Computed values

At the HSE level, Pt4Se3Cl2 in C2/c shows a theoretical band gap E_g of 1.6 eV. According to HSE, Bi2 Cl1 In1 O4 in P4/mmm, No. 123 has a theoretical min. direct gap of 3.01 eV.